{"compound": "Pt1 S2 Se2 Sn1", "system": "two-dimensional structure, in-plane εxx = εyy = +2.4%", "method": "PBE", "remark": "doubtful: the result may have an error that comes from the set-up or the analysis", "electron band mass [m0]": 0.51}
{"compound": "CdZn5S3Se3", "space_group": "Cm", "system": "+3% biaxial strain in the (100) plane", "method": "PW91", "electron band mass [m0]": 0.13}
{"compound": "α-boron oxide", "space_group": "P3121", "method": "vdW-DF-C09", "electron band mass [m0]": 1.57}
{"compound": "Bi1 Li1 Mo1 O6", "space_group": "Imma", "method": "r2SCAN", "electron band mass [m0]": 0.99}